- amorphous InGaZnO4 cooled from the melt at 3 K/ps, O atom (neighbours Ga at 1.81 Å (which has 3 O), Zn at 1.96 Å (4 O), In at 2.19 Å (6 O); 3.05 Å from the defect) at an O vacancy (charge +1; the missing O was bonded to 2 Ga and 1 Zn; nearest metals Ga at 1.8 Å, Zn at 2.0 Å, Ga at 2.6 Å, Ga at 3.0 Å and Zn at 3.5 Å): LAK on r²SCAN geometries (remark: not checked against measurements; a learned potential made the glass; this form is never the stable one in HSE06) one-third of the trace of the ¹⁷O hyperfine tensor -58.2 MHz, smallest-magnitude principal component of the oxygen-17 hyperfine interaction -44.7 MHz, ¹⁷O HFC tensor principal value of intermediate magnitude -45.0 MHz, ¹⁷O hyperfine tensor eigenvalue of greatest magnitude -85.0 MHz